Computed values

Calculations on indium-site carbon (CIn) in InN (indium nitride) with r²SCAN with HSE06 band edges + a hydrogenic model with r²SCAN's band mass (remark: an unsure finite-size correction; this method missed its lab check) yield a (+/0) thermodynamic transition level above the valence band edge of 0.67 eV and a (+/0) thermodynamic transition level below the conduction band edge of 0.01 eV. Calculations on oxygen-site fluorine (FO) in monoclinic HfO2 (3-coordinate O site, mean O–Hf bond length 2.08 Å, spin-only moments 0 μB (charge +1) and 1 μB (charge 0)) with HSE06 yield a (+/0) thermodynamic transition level above the valence band edge of 5.54 eV and a (+/0) thermodynamic transition level below the conduction band edge of 0.18 eV. With DD-r²SCAN, we obtain for Si on La's site next to interstitial H in hexagonal La2O3 [P-3m1] (in its lowest form at each charge) (remark: not checked against measurements) a (0/2−) thermodynamic transition level above the valence band edge of 5.34 eV, a pressure dependence of the (0/-2) level above E_V, d(E_T − E_V)/dP of 26 meV/GPa and a d(E_C − E_T)/dp, 0/-2 level of -23 meV/GPa. Calculations on aluminum-site tungsten (WAl) in Al7BN8 [Cm] (alloy with ordered site occupancy, 4b crystallographic site with 4 adjacent nitrogen atoms, 1.90 Å away on average) with r²SCAN with HSE06 band edges (remark: spin-orbit coupling matters here, and is left out; less sure for a partly filled d or f shell; the host's gap may be too narrow) yield a (2+/+) thermodynamic transition level above the valence band edge of 2.70 eV, a (2+/+) thermodynamic transition level below the conduction band edge of 2.39 eV, a (+/0) thermodynamic transition level above the valence band edge of 3.53 eV, a (+/0) thermodynamic transition level below the conduction band edge of 1.56 eV, a (0/−) thermodynamic transition level above the valence band edge of 3.90 eV and a (0/−) thermodynamic transition level below the conduction band edge of 1.19 eV. With HSE06, we obtain for tin-site copper (CuSn) in rutile SnO2 [P4_2/mnm] (minimum-energy configuration at every charge state) (remark: the spin is unsure; not checked against measurements) a (+/0) thermodynamic transition level above the valence band edge of 0.39 eV, a pressure dependence of the (+1/0) level above E_V, d(E_T − E_V)/dP of -12 meV/GPa and a d(E_C − E_T)/dp, +1/0 level of 67 meV/GPa. With DD-RSH-CAM, we obtain for aluminum-site chromium (CrAl) in In3AlAs4 (indium aluminum arsenide) [P-43m] (ordered alloy) (remark: spin-orbit coupling matters here, and is left out; less sure for a partly filled d or f shell; a charge may not be stable; this method missed its lab check) a (+/0) thermodynamic transition level above the valence band edge of 0.00 eV and a (+/0) thermodynamic transition level below the conduction band edge of 1.15 eV. With r²SCAN+rVV10, we obtain for an adatom of H on free-standing puckered monolayer GeS (remark: one charge is never the lowest in HSE06 (negative U); such values missed their lab check) a (+/0) thermodynamic transition level above the valence band edge of 1.24 eV, a (+/0) thermodynamic transition level below the conduction band edge of 0.74 eV, a CTL (+1/0) w.r.t. vacuum of -4.10 eV, a (0/−) thermodynamic transition level above the valence band edge of 1.02 eV, a (0/−) thermodynamic transition level below the conduction band edge of 0.96 eV and a CTL (0/-1) w.r.t. vacuum of -4.32 eV. Calculations on a substitutional nitrogen impurity (N_O) in low-density (5.24 g cm⁻³) amorphous InGaZnO4 (O site, d(Ga–O) = 1.81, 1.85 Å and d(Zn–O) = 2.01 Å in the defect-free cell) with HSE06 (remark: a learned potential made the glass; not checked against measurements, and a related check on crystals missed; one site in one model; may include the glass's own relaxation; includes a lasting rearrangement of the glass) yield a (+/−) thermodynamic transition level above the valence band edge of 1.54 eV. With DD-RSH-CAM, we obtain for oxygen-site sulfur (SO) in cubic Sc2O3 (remark: an unsure finite-size correction; the host's gap may be too wide) a (6+/4+) thermodynamic transition level above the valence band edge of 1.92 eV and a (6+/4+) thermodynamic transition level below the conduction band edge of 5.36 eV. With r²SCAN with HSE06 band edges, we obtain for As on Mg's site in MgO [Fm-3m] (remark: an unsure finite-size correction; the host's gap may be too narrow) a (3+/+) thermodynamic transition level above the valence band edge of 2.44 eV, a (3+/+) thermodynamic transition level below the conduction band edge of 4.10 eV, a (2−/3−) thermodynamic transition level above the valence band edge of 6.24 eV and a (2−/3−) thermodynamic transition level below the conduction band edge of 0.30 eV. Calculations on the nitrogen–vacancy complex (NC–VC) in 3C-SiC [F-43m] (minimum-energy configuration at every charge state) with DD-r²SCAN (remark: not checked against measurements) yield a (0/−) thermodynamic transition level above the valence band edge of 2.34 eV, a pressure dependence of the (0/-1) level above E_V, d(E_T − E_V)/dP of 8 meV/GPa and a d(E_C − E_T)/dp, 0/-1 level of -10 meV/GPa. With DD-r²SCAN, we obtain for the selenium–vacancy pair (SeSi–VSi) in Si (net spin moment: 1 μB for charge +1, 2 μB for charge 0) (remark: the spin is unsure) a (+/0) thermodynamic transition level above the valence band edge of 0.50 eV and a (+/0) thermodynamic transition level below the conduction band edge of 0.65 eV.